| Formula | Symmetry | System | Functional | Remark | Result |
|---|---|---|---|---|---|
| Pt3Cu4 | R3 | substitutional Co impurity at the Cu site (site 1 of 2), site fraction 1/16 | r2SCAN | - | density of states within about 0.4 eV of the Fermi level 0.616 states/eV per atom; spin polarisation near the Fermi level -7.55 %; net spin moment of the cell 2.948 μB; largest spin moment on one atom 2.145 μB |
| La3Bi2Te | Immm | neutral Bi antisite on the Te site, 30-atom simulation cell, with respect to the elemental phases | r2SCAN | - | formation energy 1.10 eV |
| FeNi6Ge | P4/mmm | neutral Ni monovacancy (next to 4 Fe and 8 Ni), 32-atom simulation cell, with respect to the elemental phases | rev-vdW-DF2 | doubtful: it includes the strain energy of another functional's geometry | formation energy 1.88 eV |
| RhCoRu2Ni2 | Cm | - | SevenNet-0 (machine-learned potential) | - | bulk modulus 235 GPa |
| HfZr3Sb2As2 | P3m1 | substitutional Ge impurity at the As site (next to 6 Zr), site fraction 1/8 | LDA | doubtful: it includes the strain energy of another functional's geometry | substitution energy 0.88 eV |
| Li2InGaTe4 | I-4 | neutral Ga-on-Li antisite (site 2 of 2), 40-atom cell, from the pure elements | HSE06 | doubtful: it includes the strain energy of another functional's geometry | formation energy 2.58 eV |
| ZrRhGe | Pnma | - | PET-MAD-S 1.6 (machine-learned potential) | - | formation energy -1.01 eV per atom |
| LaAuSb | P63/mmc | Bi substituting for Sb, 1 in 12 | BLYP+D3(BJ) | - | calculated gap between filled and empty levels 0.000 eV |